stannite Cu2HgSnTe4, uniaxial strain ε = -1.2% along [001]; DFT-PBEsol; computed band gap: 0.00 eV
Pd4In2SnSb in Pm, No. 6; DFT-HSE06; formation energy per atom: -0.67 eV per atom
Mn2PdNiSb2 in R3m, No. 160; MACE-MPA-0 (machine-learned potential); atomic volume: 18.7 Å^3/atom
TaNb3Ru2Si4 in Cm; PET-OMat-S (machine-learned potential); B0: 203 GPa
SiF4 in C2/c, No. 15, -1% (001) biaxial strain; DD-r2SCANH; computed band gap: 15.41 eV
Ba6MgPbO2 in Fm-3m, +2% biaxial strain in the (001) plane; AM05; DOS within ~0.2 eV of EF: 0.968 states/eV per atom
CoS2O7 in P-1; AM05; max. atomic spin moment ms: 2.606 Bohr magnetons
BaRh3Pb2 in P6/mmm, No. 191; DFT-PBEsol; B0: 107 GPa
CoNi6Sb in P4/mmm, No. 123, +1% (110) biaxial strain; AM05; DOS within ~0.2 eV of EF: 1.319 states/eV per atom; DOS spin polarization near EF: -72.02 %; max. atomic spin moment ms: 1.869 Bohr magnetons
Fe2GaC in P-6m2, No. 187, -1% (10-10) biaxial strain; DFT-PBEsol; c-axis length: 11.67 Å; crystallographic density Dx: 7.865 g/cm³; average nearest-neighbor distance ⟨dNN⟩: 2.056 Å; shortest Ga nearest-neighbour distance: 2.547 Å; longest Ga–X distance (X = first-shell neighbor): 2.858 Å; out-of-plane strain ε⊥ for the (10-10) orientation: 1.115 %
Co3Ni4 in R3, No. 146, +3% [1-100]/[0001] shear strain; WC; net magnetization: 1.06 μB/atom
Hf2Ti4NiSb in Pm, No. 6; r2SCAN+SOC; DOS within ~0.2 eV of EF: 0.896 states/eV per atom
Hf2NbAl in Cmcm, No. 63; DFT-r2SCAN; B0: 127 GPa
W2Co3Al in P4/mmm, No. 123; PET-OMat-S (machine-learned potential); formation energy per atom: -0.18 eV per atom
KHg4Bi3 in P4/mmm; DFT-r2SCAN; lattice constant a: 5.739 Å; c-axis length: 7.920 Å; crystallographic density Dx: 9.347 g/cm³; average nearest-neighbor distance ⟨dNN⟩: 3.139 Å; shortest Hg nearest-neighbour distance: 3.016 Å; longest Hg–X distance (X = first-shell neighbor): 3.248 Å
C5H5I3GaN in P21/c, No. 14; BEEF-vdW (remark: doubtful); hole effective mass (harmonic mean over directions): 4.593 m0
Au2InSn in R-3m, No. 166; MACE-MPA-0 (machine-learned potential) (remark: doubtful: it relaxed to a cell whose proportions differ from the given one's by over 8%); lowest optical-branch frequency at the BZ center (negative for an imaginary mode): 67.40 cm^-1
SrRu2Se6 in P-31m; PET-OMAD-S (machine-learned potential); GH: 31.04 GPa; Young's modulus (Voigt–Reuss–Hill average): 82.25 GPa; elastic stiffness constant C11: 132.8 GPa; elastic stiffness constant C12: 88.46 GPa; elastic stiffness constant C13: 45.92 GPa; elastic stiffness constant C33: 101.0 GPa
C10H8I2N2Pt in C2/c, No. 15, external pressure of 1 GPa; DD-r2SCANH; computed band gap: 3.33 eV
MgZrTe2 in P63/mmc; mBEEF; atomic volume: 24.9 Å^3/atom
Zr3NbAl2C2 in P3m1, No. 156, -1% (0001) biaxial strain; PET-OMat-S (machine-learned potential); strain energy Es: 3.033 meV atom⁻¹; average in-plane stress (tensile positive): -2.936 GPa
Ta5Pd2 in I4/mmm, No. 139; PET-MAD-S 1.6 (machine-learned potential) (remark: without LO-TO splitting); highest Γ-point phonon frequency: 174 cm^-1
SnTe2 in P-3m1, No. 164; PET-OMAD-S (machine-learned potential); lowest optical-branch frequency at the BZ center (negative for an imaginary mode): 106.1 cm^-1
Be2Hf in P6/mmm, +2.25% uniaxial strain along [11-20]; DFT-PBEsol; DOS within ~0.2 eV of EF: 0.554 states/eV per atom; mean carrier speed at the Fermi energy: 4.746 10⁵ m/s; strain energy Es: 4.515 meV atom⁻¹; σ (uniaxial, tension positive): 4.995 GPa